First-principles data

crystal; space group; system; expt.; theory; calculated E_gap [eV]
CaAu2In2; I4/mmm; -; -; HSE06 hybrid DFT; 0.0
MoVS4; Cm; 2D form, 2 layers; -; HSE06+D3(BJ); 0.0
Sr3SSe2; P-3m1; (11-20) face, 10.8 Å film; -; HSE06 hybrid DFT; 2.6
Cu2HgGeS3Te; Cm; (010) face, 11.9 Å film; -; HISS+SOC; 2.0
Ta3W2Ru; P4/mmm; (110) surface, 6.8 Å film; -; HSE06 hybrid DFT; 0.0
SrGa6; P4/nbm; (101) face, 9.5 Å film; -; HSE06 hybrid DFT; 0.0
Zn3SeTe2; P63mc; (10-10) surface, 3.6 Å film; -; HSE06 hybrid DFT; 2.8
Au2CuSn3; P6322; (11-20) face, 3.7 Å film; -; r2SCAN meta-GGA; 0.0
NiCuTe; P4/nmm; (001) surface, 17.3 Å film; -; DFT (PBEsol); 0.0
Hf3Fe2In; P4/mmm; (101) surface, 11.7 Å film; -; HSE06 hybrid DFT; 0.0
LaCoAl; P21/c; (001) surface, 10.1 Å film; -; SCAN+rVV10; 0.0
Sc5BiSe4; Immm; (001) face, 9.7 Å film; -; HSE06 hybrid DFT; 0.0
Na2LiNb3Rh3In3; Imm2; -; -; HSE06 hybrid DFT; 1.1
Ti5Ru6As; -; (001) thin film, about 13 Å thick (on the ordered crystal's own axes), with Hf for the outermost Ti; -; HSE12s; 0.0
Ti5WCo4; P4/mmm; (101) face, 11.8 Å film; -; HSE06 hybrid DFT; 0.0
EuCrO3; -; (001) thin film, about 8 Å thick, with S for the outermost O; -; HSE06 hybrid DFT; 0.2
Hf3Si; I4/mmm; (100) face, 6.2 Å film; -; r2SCAN meta-GGA; 0.0
HfZrTaS6; P312; 2D form, 2 layers; -; vdW-DF-cx; 0.0
MgPbSSe; P-6m2; (11-20) face, 6.0 Å film; -; HISS; 1.3
IrSn2; Fm-3m; -; band gap = 0 eV (a metal, no gap); r2SCAN meta-GGA; 0.0
zinc monoxide (ZnO); Pnma; (001) face, 10.4 Å film; bulk ZnO (wurtzite, P63mc): band gap = 3.2 eV; r2SCAN meta-GGA; 1.5
Ti2Mn8AlGa; P-4m2; -; -; r2SCAN meta-GGA; 0.0
LaPdGa; P-62m; (10-10) face, 12.4 Å film; -; HSE06 hybrid DFT; 0.0
Cu4In2SnBi; Pmm2; -; -; SG4; 0.0